[r²SCAN] CaPtGe₂ (Cmcm, #63): lowest volume plasmon energy Ep = 14.71 eV
[r²SCAN] Ta3Pt (Pm-3n): lowest volume plasmon energy Ep = 16.47 eV
[r²SCAN] Ce₂IrIn₈ (P4/mmm, #123): lowest volume plasmon energy Ep = 12.06 eV
[r²SCAN] Y3NiPt2In3 (P-62m): lowest volume plasmon energy Ep = 13.04 eV, width of the energy range where the principal components of Re ε differ in sign = 0.00 eV
[r²SCAN] NiP3 (Im-3): lowest volume plasmon energy Ep = 20.77 eV
[r²SCAN] BaRh2Ge2 (I4/mmm): lowest volume plasmon energy Ep = 11.39 eV, width of the energy range where the principal components of Re ε differ in sign = 0.00 eV
[r²SCAN] FeCoAl₂ (Pmma, #51): lowest volume plasmon energy Ep = 18.75 eV, width of the energy range where the principal components of Re ε differ in sign = 0.00 eV
[r²SCAN] CePd₂Al₃ (P6/mmm, #191): lowest volume plasmon energy Ep = 14.52 eV
[r2SCAN+rVV10] Ag₂Te₂S (C2/m, #12): lowest volume plasmon energy Ep = 15.16 eV, visible light transmittance of a 10 nm film = 65 %, width of the energy range where the principal components of Re ε differ in sign = 0.00 eV
[r2SCAN+rVV10] La₂YCBi (P4/mmm, #123): lowest volume plasmon energy Ep = 7.72 eV
[r2SCAN+rVV10] PdSe₂ (palladium diselenide) (R3̄m, #166): lowest volume plasmon energy Ep = 4.17 eV
[r²SCAN] Pd₂PtAg (Cmmm, #65): lowest volume plasmon energy Ep = 23.90 eV
[r²SCAN] Gd₂Tl (P6₃/mmc, #194): lowest volume plasmon energy Ep = 10.96 eV
[r²SCAN] Mg₂Ir₅B₂As (P4/mbm, #127): lowest volume plasmon energy Ep = 23.41 eV, width of the energy range where the principal components of Re ε differ in sign = 0.00 eV
[r²SCAN] Ru5AlSi4 (P4/mmm): lowest volume plasmon energy Ep = 23.81 eV, width of the energy range where the principal components of Re ε differ in sign = 0.00 eV
[r2SCAN+rVV10] PdSeS (P3m1): lowest volume plasmon energy Ep = 4.06 eV, width of the transparency window above the plasmon = 0.00 eV
[r2SCAN+rVV10] IrS4 (P21/c): lowest volume plasmon energy Ep = 21.43 eV, width of the energy range where the principal components of Re ε differ in sign = 0.00 eV
[r²SCAN] Pd₃Te₄ (C2/m, #12): lowest volume plasmon energy Ep = 17.33 eV
[r2SCAN+rVV10] Eu2PI (R-3m): lowest volume plasmon energy Ep = 12.01 eV, width of the energy range where the principal components of Re ε differ in sign = 0.00 eV
[r²SCAN] Ni3Pb2S2 (R-3m): lowest volume plasmon energy Ep = 15.46 eV, width of the energy range where the principal components of Re ε differ in sign = 0.00 eV
[r²SCAN] ZnTi₃N₂ (P6₃/mmc, #194): lowest volume plasmon energy Ep = 14.16 eV, width of the energy range where the principal components of Re ε differ in sign = 0.00 eV
[r²SCAN] Nb₄B₃C₂ (Cmcm, #63): lowest volume plasmon energy Ep = 22.90 eV, width of the energy range where the principal components of Re ε differ in sign = 0.00 eV
[r²SCAN] lukkulaisvaaraite (Ag₂Pd₁₄Te₉): lowest volume plasmon energy Ep = 16.09 eV, width of the energy range where the principal components of Re ε differ in sign = 0.00 eV
[r²SCAN] LaCu₃ (Pnma, #62): lowest volume plasmon energy Ep = 11.28 eV